Calculations on the recoil ejection of F from the surface of initially bare Al(110), then modified (added F: 1.1 per nm²) (kick along the outward normal to the F atom, which has 1 F-Al bond to the surface and is outermost, 0.90 nm² cell at 0 K, one trajectory after a recoil of 6.581 eV) with r2SCAN molecular dynamics (remark: the fragment may still share charge with the slab where its flight was stopped) yield a maximum restoring force on the F atom of 3.42 eV/Å, an outward normal displacement of F at peak force of 0.36 Å, a θ_exit (from the surface normal, as the F comes clear) of 0 deg, an in-plane kinetic energy of F on leaving the surface of 0.00 eV, a slab kinetic energy as the F atom clears the surface of 0.11 eV and a largest slab-atom displacement at the moment the ejected F comes clear of 0.94 Å.